Calculated properties

PBEsol ΔSCF on r2SCAN+rVV10 geometries gives a C atom (in C10H16, which has no bond to the surface; bonded to 3 C; one of 4 alike) of reacted Sr(C5Me5)2 (split into C10H15Sr (on O) and C10H16 (with H from the slab, with no bond to the surface)) on α-cristobalite SiO₂(101) surface with 4.9 single silanol groups per nm² (areal coverage of 0.61 per square nanometer) (remark: not checked against measurements; other products may be lower) a core-level C 1s binding-energy shift (relative to C bonded to 3 C and Sr in gaseous Sr(C5Me5)2) of 0.72 eV.
binary-encounter-Bethe (BEB) theory on G0W0 levels//ωB97X-D3(BJ) predicts that gaseous ZnFI (name: fluoroiodozinc) (remark: not checked against measurements) has a total EI cross section (12 eV) of 0.481 Å², a total EI cross section (15 eV) of 1.75 Å², a total EI cross section (20 eV) of 3.73 Å², a total EI cross section (30 eV) of 6.42 Å², a total EI cross section (50 eV) of 8.46 Å² and a total EI cross section (70 eV) of 8.90 Å².